Simulation summary

With PBEsol ΔSCF on r2SCAN+rVV10 geometries, we obtain for bare monoclinic HfO2(001) (remark: its lab check passed, but had no case like this; the surface is metastable, as it has a lower form) a core-level O 1s binding energy (interior line, about 5 Å deep, from the vacuum level, calibrated to one measured line) of 536.18 eV.
With PBEsol ΔSCF on r2SCAN+rVV10 geometries, we obtain for an O atom (in C2H4O2; bonded to H and C; donating an H bond to O) of reacted acetic acid (turned into C3H7O2 (with CH3 from the slab, on Si)) on amorphous SiO2 with 2.1 OSiMe3 and 2.1 OH per nm² (at a coverage of 0.69/nm²) (remark: its lab check passed, but had no case like this; one small patch, and a learned potential made the glass; the surface is metastable, as it has a lower form; other products may be lower) a core-level O 1s binding energy (from the vacuum level of the adsorbate-free surface, calibrated to one measured line) of 537.24 eV and a core-level O 1s binding-energy shift (relative to the substrate's own line) of -0.30 eV.
With HSE06 ΔSCF on r2SCAN+rVV10 geometries, we obtain for a surface O atom (bonded to 5 Al; 2.2 Å below the adsorbate-free surface's top heavy atom; one of 2 alike) beside reacted SiH2 (split into Si (on O) and 2 × H (on Al)) on bare alpha-Al2O3 (0001) (at a coverage of 0.73/nm²) (remark: its lab check passed, but had no case like this; other products may be lower) a core-level O 1s binding energy (from the vacuum level of the adsorbate-free surface, calibrated to one measured line) of 535.61 eV and a core-level O 1s binding-energy shift (relative to the substrate's own line) of 0.37 eV.